When LiNbSO (Pmm2) (-2.4% [100] uniaxial strain) is calculated with r²SCAN, the mean density of states in a window of roughly ±0.2 eV centred on EF is 0.279 states/eV per atom and the mean carrier speed at the Fermi energy is 2.885 10⁵ m/s.
We ran PBEsol on TbCo2Ni3 intermetallic (Cmmm) (-1% equibiaxial strain in (100)) and found that its mean density of states in a window of roughly ±0.2 eV centred on EF is 1.773 states/eV per atom, its near-EF spin polarization is -69.28 %, its maximum atom-resolved spin moment is 5.779 μB, its elastic strain energy is 2.150 meV per atom and its mean in-plane stress (negative in compression) is -2.823 GPa.
We ran MACE-MPA-0 (machine-learned potential) on Ga2SiO5 (Pnma) (-3% equibiaxial strain in (010)) and found that its atomic volume is 11 Å³ per atom.
We ran GFN1-xTB (tight binding) on GeSi2N4 (Cc) (+1% [010] uniaxial strain) and found that its atomic volume is 11 Å³ per atom.
We ran PBE on InBi intermetallic (F-43m) (remark: doubtful) and found that its mean density of states in a window of roughly ±0.2 eV centred on EF is 0.115 states/eV per atom.
When NaGa4 (I4/mmm) is calculated with r²SCAN, the mean density of states in a window of roughly ±0.2 eV centred on EF is 0.194 states/eV per atom.
When ZrGe2SiO8 (P3m1) is calculated with PBEsol, the formation energy is -2.3 eV/atom.
We ran PBE on GaAl2NAs2 (Imm2) and found that its atomic volume is 19 Å³ per atom.
We ran GW (G0W0@PBEsol) on FeAsI (Pmn21) and found that its theoretical minimum direct band gap is 0.600 eV.
We ran HSE06 on the hafnium titanium oxide HfTiO4 (P21) and found that its theoretical minimum direct band gap is 4.071 eV.
We ran PBEsol on the yttrium scandium indium nitride YScInN3 (P3m1) and found that its arithmetic mean of the Voigt and Reuss shear moduli is 106.1 GPa, its Young's modulus E in the Hill approximation is 267.3 GPa, its elastic constant C11 is 355.4 GPa, its elastic constant C12 is 112.8 GPa and its elastic constant C13 is 97.79 GPa.
When the gallium aluminum nitride GaAl5N6 (P31m) (-2% equibiaxial strain in (11-20)) is calculated with HSE06@PBE, the theoretical bandgap energy is 5.1 eV.
We ran PBE on Al3PAs2 (P3m1) and found that its theoretical minimum direct band gap is 2.063 eV.
When PbCdSnTe3 (Cm) is calculated with r²SCAN (remark: doubtful: it includes the strain energy of another functional's geometry), the formation energy is -0.4 eV/atom.
We ran PBE on the potassium molybdenum platinum fluoride K4MoPtF12 (R-3m) and found that its atomic volume is 17 Å³ per atom.
When the bismuth aluminum oxide BiAlO3 (R-3c) is calculated with PBE+D3, the theoretical bandgap energy is 2.3 eV.
We ran SevenNet-l3i5 (machine-learned potential) on the lithium gold tantalum oxide LiAuTa2O6 (R3) and found that its arithmetic mean of the Voigt and Reuss shear moduli is 52.43 GPa, its Young's modulus E in the Hill approximation is 137.1 GPa, its elastic constant C11 is 188.7 GPa, its elastic constant C12 is 69.80 GPa, its elastic constant C13 is 85.59 GPa and its elastic constant C33 is 211.4 GPa.
We ran GFN1-xTB (tight binding) on SnSi5C2 (Cm) (-1.5% equibiaxial strain in (001)) and found that its mean density of states in a window of roughly ±0.2 eV centred on EF is 0.271 states/eV per atom and its mean in-plane stress (negative in compression) is -1.612 GPa.
When Ag3Cu3Sn2 intermetallic (Pm) (+0.75% equibiaxial strain in (001)) is calculated with PBEsol, the atomic volume is 16 Å³ per atom.
We ran PBEsol on Ge3Si (Pmn21) and found that its cell parameter a is 3.960 Å, its lattice parameter b is 6.530 Å, its c-axis length is 6.848 Å, its crystallographic density Dx is 4.613 g cm⁻³, its mean nearest-neighbour distance is 2.405 Å and its minimum first-shell distance around Ge is 2.398 Å.
When Zn2SSe (P-4m2) (+2% biaxial strain in the (001) plane) is calculated with GW (G0W0@PBE), the theoretical minimum direct band gap is 2.182 eV.
When AlB3As4 (P-43m) is calculated with PBEsol, the atomic volume is 16 Å³ per atom.
When ZnPbO2 (P4mm) (at 3 GPa) is calculated with PBEsol, the cell parameter a is 3.965 Å, the c-axis length is 3.761 Å, the crystallographic density Dx is 8.554 g cm⁻³, the mean nearest-neighbour distance is 2.096 Å and the avg. NN distance at the Zn site (4 neighbors) is 2.005 Å.
We ran PBE on HfN (P63mc) and found that its DOS at the Fermi level is 0.733 states/eV per atom and its energy relative to the P63/mmc phase is 433.1 meV per atom.